Computed values

1. HfTiPd6 (P4/mmm), m/n superlattice, m = 1, n = 1: PBEsol calculated band-gap energy 0.0 eV
2. MgFePdPt (Pmmm), m/n superlattice, m = 2, n = 2: PBEsol+DMFT max. long-lived d moment (PM state) 2.813 μB, maximum equal-time d-shell moment 2.926 μB
3. CoZnGe (Amm2): r2SCAN mass per unit volume 7.555 g/cm3, ⟨dNN⟩ 2.400 angstrom, cell parameter a 4.042 angstrom, unit cell dimension b 5.264 angstrom, lattice constant c 8.139 angstrom, mean interatomic distance between germanium and its 6 nearest neighbouring atoms 2.482 angstrom
4. CaPd2GeSi (P4/nmm): HISS cell volume per atom 18 Å³/atom
5. TaWS4 (R3m), m/n superlattice, m = 1, n = 1: rVV10 density of states within about 0.4 eV of the Fermi energy 0.356 states/eV per atom
6. Co2HfSiGe (I4mm), m/n superlattice, m = 3, n = 3: PBEsol cell volume per atom 13 Å³/atom
7. Ru4SiGe (Pmc21), m/n superlattice, m = 1, n = 1: MACE-MPA-0 (machine-learned potential) arithmetic mean of the Voigt and Reuss shear moduli 98.92 GPa, aggregate Young's modulus Y (VRH) 266.8 GPa, ω_max(Γ) of the simulation cell 335.7 cm^-1, Poisson's ratio (Voigt–Reuss–Hill average) 0.349, longitudinal sound velocity vl (polycrystalline) 6.439 km s⁻¹, S-wave velocity of the polycrystalline material 3.104 km s⁻¹
8. W2SiGe3 (Amm2): r2SCAN bulk elastic modulus 200 GPa